Computed values

Crystal; System; Functional; Remark; Combined formation (lowest) and long-range migration energy, E_f + E_b, in the +1 charge state [eV]
hydrogen interstitial (H_i) in a-In-Ga-Zn-O with In:Ga:Zn = 2:1:1; Δμ = 0 relative to ½H₂, E_F = CBM, sample 5 with 171 atoms; HSE06 (relaxed in HSE06); "a learned potential made the glass; the activation energy is too high, to judge by measurements"; 0.18
hydrogen interstitial (H_i) in a-In-Ga-Zn-O with In:Ga:Zn = 10:1:1; Δμ = 0 relative to ½H₂, E_F = CBM, sample 6 with 177 atoms; HSE06 (relaxed in HSE06); "a learned potential made the glass; the activation energy is too high, to judge by measurements"; -0.31
interstitial H in amorphous Ga-Zn-O with an Ga/Zn atomic ratio of 1/1; Δμ = 0 relative to ½H₂, E_F = CBM, sample 7 with 162 atoms; DFT-r2SCAN; "a learned potential made the glass; the activation energy is too high, to judge by measurements"; 0.54
hydrogen interstitial in a-InGaZnO₄; averaged over samples, E_F at the CBM, relative to ½H₂; HSE06 (relaxed in HSE06); "a learned potential made the glass; the activation energy is too high, to judge by measurements"; 0.31
interstitial H in amorphous In-Ga-O with an In/Ga atomic ratio of 2/1; averaged over samples, E_F at the CBM, relative to ½H₂; HSE06 (relaxed in HSE06); "a learned potential made the glass; the activation energy is too high, to judge by measurements"; 0.10
interstitial H in amorphous In-W-O with an In/W atomic ratio of 5/1; Δμ = 0 relative to ½H₂, E_F = CBM, sample 4 with 165 atoms; HISS; "a learned potential made the glass; the activation energy is too high, to judge by measurements on In-Ga-Zn oxides"; 0.75
hydrogen interstitial (H_i) in a-In-Ga-Zn-O with In:Ga:Zn = 5:1:6; Δμ = 0 relative to ½H₂, E_F = CBM, sample 2 with 162 atoms; HISS; "a learned potential made the glass; the activation energy is too high, to judge by measurements"; 0.22
interstitial H in amorphous In-Si oxide (In:Si = 14:1); mean over samples, Fermi level at the conduction band minimum, against ½H2; DFT-r2SCAN; "a learned potential made the glass; the activation energy is too high, to judge by measurements on In-Ga-Zn oxides"; -0.36
interstitial H in amorphous In-Ga-O with an In/Ga atomic ratio of 3/1; Δμ = 0 relative to ½H₂, E_F = CBM, sample 8 with 180 atoms; DFT-HSE06; "a learned potential made the glass; the activation energy is too high, to judge by measurements"; -0.14
hydrogen interstitial in a-SnO₂; Δμ = 0 relative to ½H₂, E_F = CBM, sample 5 with 156 atoms; DFT-r2SCAN; "a learned potential made the glass; the activation energy is too high, to judge by measurements on In-Ga-Zn oxides"; -0.74
interstitial H in amorphous In-Ga-Sn-Zn oxide (In:Ga:Sn:Zn = 2:1:1:2); 145-atom sample no. 5, Fermi level at the conduction band minimum, against ½H2; HISS; "a learned potential made the glass; the activation energy is too high, to judge by measurements on In-Ga-Zn oxides"; 0.38